{"compound": "TiAl2", "space_group": "Cmmm", "method": "linear response in r2SCAN", "e-ph coupling parameter λ from the r²SCAN meta-GGA": 0.18}
{"compound": "TiNb2C2", "space_group": "R-3m", "method": "linear response in r2SCAN", "e-ph coupling parameter λ from the r²SCAN meta-GGA": 0.22}